Computed values

[r2SCAN+rVV10] single Mo adatom on Cu(111) with Si in a quarter of its top layer (remark: functionals disagree on its spin; the added element's arrangement is assumed): nearest-neighbor Cu distance at the saddle point of the minimum-barrier hop = 2.61 Å, transition-state height above the clean surface's topmost atom, for the lowest-barrier hop = 2.15 Å, q_Bader at the saddle point of the easiest hop = 0.43 e, magnitude of the Hirshfeld atomic spin population N↑ − N↓ of the adatom at the easiest hop's saddle point = 4.39 μ_B
[GGA-PBEsol] isolated Rh adatom on a monolayer of Cu grown pseudomorphically on Rh(111) (remark: the added element's arrangement is assumed): distance to the closest Cu atom at the energetically most favorable site = 2.36 Å, vertical adatom height in the most favourable adsorption site, referenced to the clean surface's outermost atom = 1.62 Å, Bader charge q in the most favorable site = -0.21 e, unsigned Hirshfeld spin moment of the adatom in its ground-state adsorption site = 0.25 μ_B, hcp-hollow energy minus fcc-hollow energy = 0.101 eV